DFT results

According to r2SCAN, an O atom (bonded to 1 In, 1 Ga and 1 Zn; 2.91 Å from the defect) at an O vacancy holding two H (charge +2; as one H on metal and a hydroxyl; the missing O was bonded to 2 In, 1 Ga and 1 Zn; nearest metals Ga at 1.9 Å, In at 2.2 Å, In at 2.6 Å, Zn at 2.6 Å and Zn at 3.5 Å) in reduced-density amorphous InGaZnO₄ (ρ = 4.75 g cm⁻³) (remark: such values missed their lab check; a learned potential made the glass) has a quadrupole coupling C_Q of ¹⁷O of 6.39 MHz and a field-gradient asymmetry η of 0.36.